| Compound | Space group | System | Theory | Remark | Voronoi spin population of the atom [electrons] |
|---|---|---|---|---|---|
| HfZrO4 | Pc | W on Hf's site next to a vacancy of Zr, polar orthorhombic phase, Hf and Zr in alternate (001) planes, charge -1, spin 1/2, about C1 symmetry, nucleus: Hf with 7 O at 2.01 to 2.29 Å, 4.18 Å from the atom with the most spin | DD-PBE0 on HSE06 geometries | this charge is never the stable one | 0.007 |